Calculations on Ti$_{2}$MoAu (space group P4/mmm) with MACE-MPA-0 (machine-learned potential) yield a polycrystalline shear modulus in the Voigt-Reuss-Hill approximation of 63.19 GPa, a VRH Young's modulus of 166.9 GPa, a second-order elastic constant C$_{11}$ of 261.4 GPa, a second-order elastic constant C$_{12}$ of 113.3 GPa, a second-order elastic constant C$_{13}$ of 105.7 GPa and a second-order elastic constant C$_{33}$ of 230.5 GPa.

Calculations on MgSeO4 (space group I-4) with r²SCAN yield a polycrystalline shear modulus in the Voigt-Reuss-Hill approximation of 6.71 GPa, a VRH Young's modulus of 17.07 GPa, a second-order elastic constant C$_{11}$ of 27.42 GPa, a second-order elastic constant C$_{12}$ of -0.64 GPa and a second-order elastic constant C$_{13}$ of 10.21 GPa.

With SevenNet-l3i5 (machine-learned potential), we obtain for Be$_{2}$SeTe (space group I-42d) a polycrystalline shear modulus in the Voigt-Reuss-Hill approximation of 35.07 GPa, a VRH Young's modulus of 87.16 GPa, a second-order elastic constant C$_{11}$ of 89.14 GPa, a second-order elastic constant C$_{12}$ of 39.56 GPa, a second-order elastic constant C$_{13}$ of 40.18 GPa and a second-order elastic constant C$_{33}$ of 90.10 GPa.

With PET-OMAD-S (machine-learned potential), we obtain for Ti2MoCu (space group Fm-3m) a polycrystalline shear modulus in the Voigt-Reuss-Hill approximation of 60.33 GPa, a VRH Young's modulus of 160.5 GPa, a second-order elastic constant C$_{11}$ of 219.5 GPa, a second-order elastic constant C$_{12}$ of 126.8 GPa, a second-order elastic constant C$_{44}$ of 71.93 GPa and a Poisson's ratio (Hill) of 0.330.

With MACE-MPA-0 (machine-learned potential), we obtain for Hf$_{4}$ZrCo$_{5}$ (space group P4/mmm) a polycrystalline shear modulus in the Voigt-Reuss-Hill approximation of 45.98 GPa, a VRH Young's modulus of 124.2 GPa, a second-order elastic constant C$_{11}$ of 206.2 GPa, a second-order elastic constant C$_{12}$ of 107.8 GPa, a second-order elastic constant C$_{13}$ of 107.7 GPa and a second-order elastic constant C$_{33}$ of 193.6 GPa.

With MACE-MPA-0 (machine-learned potential), we obtain for V$_{2}$Mo$_{5}$ (space group C2/m) a polycrystalline shear modulus in the Voigt-Reuss-Hill approximation of 99.69 GPa, a VRH Young's modulus of 268.6 GPa, a Poisson's ratio (Hill) of 0.347, a longitudinal sound velocity v$_{l}$ (polycrystalline) of 6.831 km/s, a shear sound speed (polycrystalline) of 3.305 km/s and a Debye temperature Θ$_{D}$ from the average sound velocity of 447.2 K.

With MACE-MPA-0 (machine-learned potential), we obtain for NaSiGe$_{5}$ (space group Cmc2$_{1}$) (remark: doubtful: it relaxed to a cell whose proportions differ from the given one's by over 8%) a polycrystalline shear modulus in the Voigt-Reuss-Hill approximation of 23.74 GPa, a VRH Young's modulus of 61.79 GPa, a maximum phonon frequency at Γ (simulation cell) of 294.1 cm-1, an enthalpy of mixing ΔH$_{mix}$ from the Cmcm end members NaSi$_{6}$ and NaGe$_{6}$ of 6.828 meV per atom, a Poisson's ratio (Hill) of 0.301 and a longitudinal sound velocity v$_{l}$ (polycrystalline) of 4.317 km/s.

With PET-OMat-S (machine-learned potential), we obtain for Ta$_{2}$Ti$_{3}$WRu$_{6}$ (space group Immm) a polycrystalline shear modulus in the Voigt-Reuss-Hill approximation of 83.58 GPa, a VRH Young's modulus of 223.4 GPa, a maximum phonon frequency at Γ (simulation cell) of 262.5 cm-1, an enthalpy of mixing ΔH$_{mix}$ from the Immm end members Ta$_{5}$WRu$_{6}$ and Ti$_{5}$WRu$_{6}$ of 36.01 meV per atom, a Poisson's ratio (Hill) of 0.337 and a longitudinal sound velocity v$_{l}$ (polycrystalline) of 5.366 km/s.